DFT results

Compound & Space group & System & Theory & Remark & Result \\
\hline
zinc beryllium sulfide ZnBeS$_2$ & Pna2$_1$ & at a temperature of 600 K & r2SCAN & - & median mean free path of heat carriers 110 nm; median group velocity v$_g$ of the heat carriers 3.4 km s⁻¹; median lifetime of heat-carrying phonons 29 ps \\
FeSi4P4 & P1 & - & r2SCAN & signs depend on the cell's orientation & piezo constant e31 0.04 C m⁻²; piezo constant e32 0.02 C m⁻²; piezo constant e33 0.10 C m⁻²; piezo constant e34 0.10 C m⁻²; piezo constant e35 -0.08 C m⁻²; piezo constant e36 0.03 C m⁻² \\